Computed values

crystal & system & theory & remark & result \\
\hline
interstitial F at a Σ5 (310)[001] symmetric tilt grain boundary in C1-structured NiSi2 & energetically preferred site, 0.92 nm² of boundary area per solute atom & r2SCAN & - & r_min(F–Si) measured from the solute 1.69 Å; q_Bader of the F solute -0.92 e; Voronoi atomic volume of segregated F 14.0 Å3 \\
t-WSi2(110)/Si-terminated 3C-SiC(111) coincidence interface containing interstitial F & most stable solute position, Γ = 1/0.71 atoms/nm², 4:9 interface supercell, twisted by 0.2°, SiC lattice strained -1.7% and -2.5% & r2SCAN & an idealized interface, with no sites tried inside the SiC & r_min(F–Si) measured from the solute 1.73 Å; r_min(F–W) measured from the solute 2.35 Å; q_Bader of the F solute -0.99 e; Voronoi atomic volume of segregated F 12.1 Å3 \\
interstitial F at the (101) twin boundary in C54 TiSi2 & most stable site, one solute atom per 0.80 nm², with a the shortest axis and c the longest & r2SCAN & - & r_min(F–Si) measured from the solute 1.69 Å; r_min(F–Ti) measured from the solute 2.20 Å; q_Bader of the F solute -0.98 e; Voronoi atomic volume of segregated F 11.3 Å3 \\
interstitial F at the Σ9 (221)[1-10] symmetric tilt grain boundary in fluorite CoSi2 & energetically preferred site, 1.27 nm² of boundary area per solute atom & r2SCAN & - & r_min(F–Si) measured from the solute 1.73 Å; r_min(F–Co) measured from the solute 2.39 Å; q_Bader of the F solute -0.92 e; Voronoi atomic volume of segregated F 12.4 Å3 \\
interfacial F at coincident Mo(110)/3C-SiC(111) (Si-terminated) & most stable solute position, Γ = 1/0.84 atoms/nm², 6:5 interface supercell, twisted by 19.5°, SiC lattice strained 2.3% and 0.2% & r2SCAN & an idealized interface, with no sites tried inside the SiC & r_min(F–Si) measured from the solute 1.68 Å; q_Bader of the F solute -0.94 e; Voronoi atomic volume of segregated F 14.4 Å3 \\
interstitial F segregated to the (112)[1-10] STGB of C11b-structured WSi2 & energetically preferred site, 0.82 nm² of boundary area per solute atom & r2SCAN & - & r_min(F–Si) measured from the solute 1.75 Å; r_min(F–W) measured from the solute 2.12 Å; q_Bader of the F solute -0.92 e; Voronoi atomic volume of segregated F 14.1 Å3 \\